Computed values

1. La3GeN2 (I4/mmm, tetragonal): PET-OMat-S (machine-learned potential) (remark: without LO-TO splitting) highest phonon wavenumber at q = 0 (without LO–TO splitting) 457 cm^-1
2. Sr3Mg2Ag2Bi4 (P-3m1, trigonal): GGA-PBEsol (remark: without LO-TO splitting) highest phonon wavenumber at q = 0 (without LO–TO splitting) 226 cm^-1